DFT results

crystal	case	theory	energy of substitution [eV]
ilmenite-type sodium bismuthate(V)	point defect Mg_Na, 1 of 6 replaced	MACE-MPA-0 (machine-learned potential)	-2.46